RPBE on rescaled r2SCAN geometries gives the bound B–vacancy pair, with the vacancy on the O site, in iridium oxide (IrO2) in #136 (remark: not checked against measurements) a log₁₀(N_vac/N_host) for a trapped B fraction of 0.5 at T = 100 °C of -11.4, a log₁₀(N_vac/N_host) for a trapped B fraction of 0.5 at T = 400 °C of -6.6 and a log₁₀(N_vac/N_host) for a trapped B fraction of 0.5 at T = 800 °C of -4.4.